gaseous Ru(PhEt)⁻, quartet, anion of: (ethylbenzene)ruthenium by r2SCAN-D4//ωB97X-D3(BJ) (remark: the doublet is spin-contaminated, so the true gap may differ much) → E_elec(S = 1/2) − E_elec(S = 3/2) 0.46 eV
gaseous Re(O)H⁻, quartet, anion of: hydridooxorhenium by r2SCAN-D4//ωB97X-D3(BJ) (remark: the doublet is spin-contaminated, so the true gap may differ much) → E_elec(S = 1/2) − E_elec(S = 3/2) 0.03 eV
gaseous WSF, name: fluorosulfidotungsten by PBE0-D3(BJ)//ωB97X-D3(BJ) (remark: the doublet is spin-contaminated, so the true gap may differ much) → E_elec(S = 1/2) − E_elec(S = 3/2) 0.55 eV
gaseous Mo(CO)2(N2)⁺, quartet, cation of: dicarbonyl(dinitrogen)molybdenum by PBE0-D3(BJ)//ωB97X-D3(BJ) (remark: a ground state's spin is unsure) → E_elec(S = 1/2) − E_elec(S = 3/2) 0.07 eV
gaseous MoF(NH2)⁺, quartet, cation of: amidofluoromolybdenum by B2GP-PLYP-D3(BJ)//ωB97X-D3(BJ) (remark: the doublet is spin-contaminated, so the true gap may differ much) → E_elec(S = 1/2) − E_elec(S = 3/2) 0.56 eV
gaseous Re(OH)2, name: dihydroxorhenium by PBE0-D3(BJ)//ωB97X-D3(BJ) (remark: a ground state's spin is unsure) → E_elec(S = 1/2) − E_elec(S = 3/2) 0.13 eV, sextet–quartet electronic energy gap, E(sextet) − E(quartet) 0.07 eV
gaseous RuBr2(CO)⁺, quartet, cation of: dibromo(carbonyl)ruthenium by ωB97M-V//ωB97X-D3(BJ) (remark: a ground state's spin is unsure) → E_elec(S = 1/2) − E_elec(S = 3/2) 0.05 eV
gaseous Mo(acac)2⁺, quartet, cation of: bis(acetylacetonato)molybdenum by B2GP-PLYP-D3(BJ)//ωB97X-D3(BJ) → E_elec(S = 1/2) − E_elec(S = 3/2) 0.55 eV
gaseous WHF2, name: difluorohydridotungsten by ωB97M-V//ωB97X-D3(BJ) (remark: a ground state's spin is unsure) → E_elec(S = 1/2) − E_elec(S = 3/2) 0.06 eV
gaseous MoBr(CO)2, name: bromodicarbonylmolybdenum by B2GP-PLYP-D3(BJ)//ωB97X-D3(BJ) (remark: a ground state's spin is unsure) → E_elec(S = 1/2) − E_elec(S = 3/2) -0.06 eV
gaseous NiO⁻, quartet, anion of: nickel monoxide by ωB97M-V//ωB97X-D3(BJ) (remark: the doublet is spin-contaminated, so the true gap may differ much; a ground state's spin is unsure) → E_elec(S = 1/2) − E_elec(S = 3/2) 0.08 eV
gaseous MoO(OH), name: hydroxooxomolybdenum by ωB97M-V//ωB97X-D3(BJ) (remark: the doublet is spin-contaminated, so the true gap may differ much) → E_elec(S = 1/2) − E_elec(S = 3/2) 0.49 eV
gaseous Co(OAc)2, name: bis(acetato)cobalt by ωB97M-V//ωB97X-D3(BJ) → E_elec(S = 1/2) − E_elec(S = 3/2) 0.47 eV
gaseous Mo(CO)2(NH3)⁺, quartet, cation of: amminedicarbonylmolybdenum by B2GP-PLYP-D3(BJ)//ωB97X-D3(BJ) (remark: a ground state's spin is unsure) → E_elec(S = 1/2) − E_elec(S = 3/2) -0.02 eV
gaseous NiOI, name: iodooxonickel by r2SCAN-D4//ωB97X-D3(BJ) (remark: the doublet is spin-contaminated, so the true gap may differ much) → E_elec(S = 1/2) − E_elec(S = 3/2) 0.43 eV
gaseous MoCp2F2⁻, quartet, rearranged, anion of: bis(cyclopentadienyl)difluoromolybdenum by PBE0-D3(BJ)//ωB97X-D3(BJ) → E_elec(S = 1/2) − E_elec(S = 3/2) 0.33 eV
gaseous MoCl3(OiPr)⁻, quartet, anion of: trichloro(isopropoxo)molybdenum by ωB97M-V//ωB97X-D3(BJ) (remark: the doublet is spin-contaminated, so the true gap may differ much) → E_elec(S = 1/2) − E_elec(S = 3/2) 0.50 eV
gaseous W(NH2)2⁺, quartet, cation of: diamidotungsten by r2SCAN-D4//ωB97X-D3(BJ) (remark: the doublet is spin-contaminated, so the true gap may differ much) → E_elec(S = 1/2) − E_elec(S = 3/2) 0.34 eV
gaseous MoCp(allyl)⁺, quartet, cation of: (allyl)(cyclopentadienyl)molybdenum by r2SCAN-D4//ωB97X-D3(BJ) (remark: a ground state's spin is unsure) → E_elec(S = 1/2) − E_elec(S = 3/2) 0.02 eV
gaseous MoCl2(NCMe)2⁻, quartet, anion of: bis(acetonitrile)dichloromolybdenum by r2SCAN-D4//ωB97X-D3(BJ) (remark: the doublet is spin-contaminated, so the true gap may differ much; a ground state's spin is unsure; the ion is at best metastable) → E_elec(S = 1/2) − E_elec(S = 3/2) -0.25 eV
gaseous Co(NH2)(chd)⁺, quartet, cation of: amido(1,3-cyclohexadiene)cobalt by PBE0-D3(BJ)//ωB97X-D3(BJ) (remark: the doublet is spin-contaminated, so the true gap may differ much; a ground state's spin is unsure) → E_elec(S = 1/2) − E_elec(S = 3/2) 0.13 eV
gaseous TiBr, name: titanium monobromide by B2GP-PLYP-D3(BJ)//ωB97X-D3(BJ) (remark: the doublet is spin-contaminated, so the true gap may differ much) → E_elec(S = 1/2) − E_elec(S = 3/2) 0.38 eV
gaseous RhFCl, name: chlorofluororhodium by PBE0-D3(BJ)//ωB97X-D3(BJ) (remark: the doublet is spin-contaminated, so the true gap may differ much) → E_elec(S = 1/2) − E_elec(S = 3/2) 0.37 eV
gaseous RhO, name: rhodium monoxide by B2GP-PLYP-D3(BJ)//ωB97X-D3(BJ) (remark: the doublet is spin-contaminated, so the true gap may differ much) → E_elec(S = 1/2) − E_elec(S = 3/2) 0.34 eV
gaseous RhI2, name: rhodium diiodide by ωB97M-V//ωB97X-D3(BJ) (remark: a ground state's spin is unsure) → E_elec(S = 1/2) − E_elec(S = 3/2) 0.03 eV
gaseous NbH3⁻, quartet, anion of: niobium trihydride by B2GP-PLYP-D3(BJ)//ωB97X-D3(BJ) (remark: the doublet is spin-contaminated, so the true gap may differ much) → E_elec(S = 1/2) − E_elec(S = 3/2) 0.49 eV
gaseous WOI, name: iodooxotungsten by r2SCAN-D4//ωB97X-D3(BJ) (remark: the doublet is spin-contaminated, so the true gap may differ much) → E_elec(S = 1/2) − E_elec(S = 3/2) 0.40 eV